Calculated properties

## rhombohedral titanium nitride Ti3N2 [R-3c]
DFT-r2SCAN results
remark: −2.13 eV on another face
r2SCAN-calculated adsorption energy E_ads for CO: -4.052 eV

## rhombohedral Br4Cs6O [R-3c]
r2SCAN+rVV10 results
V/N: 41.5 A^3/atom

## tetragonal titanium tin oxide Ti2SnO6 [P4_2/mnm]
DFT-HSE06 results
theoretical lowest direct bandgap: 3.28 eV

## monoclinic manganese vanadium oxide MnVO4 [C2/c]
r2SCAN+U results
largest atomic magnetic moment: 3.32 μB
magnetization: 0.00 T
E(lowest non-FM order) − E(FM): -2 meV per magnetic atom